DFT results

ScSbTe3 [C2/c], temperature: 600, bands: hse06, carriers: holes, doping: 19 by perturbation theory (r2SCAN) → ion-clamped dielectric constant passed to AMSET 14.8
BiCd2SbI4 [P2/m], temperature: 600, bands: hse06, carriers: electrons, doping: 19 by perturbation theory (r2SCAN) → ion-clamped dielectric constant passed to AMSET 7.3
monoclinic Te2S [No. 5], temperature: 600, bands: hse06, carriers: holes, doping: 19 by perturbation theory (r2SCAN) → ion-clamped dielectric constant passed to AMSET 11.9
rhombohedral ZrSnTe3 [No. 148] by perturbation theory (r2SCAN) → ion-clamped dielectric constant passed to AMSET 22.8
chalcopyrite silver indium ditelluride, temperature: 600, bands: hse06, carriers: holes, doping: 19 by perturbation theory (r2SCAN) → ion-clamped dielectric constant passed to AMSET 9.8
orthorhombic CuGaSeS [No. 24] by perturbation theory (r2SCAN) → ion-clamped dielectric constant passed to AMSET 8.4
orthorhombic SnS (stannous sulfide) [No. 40], temperature: 600, bands: hse06, carriers: holes, doping: 19 by perturbation theory (r2SCAN) → ion-clamped dielectric constant passed to AMSET 14.0
monoclinic Cu3SnP7 [No. 11], temperature: 600, bands: hse06, carriers: electrons, doping: 19 by perturbation theory (r2SCAN) → ion-clamped dielectric constant passed to AMSET 16.7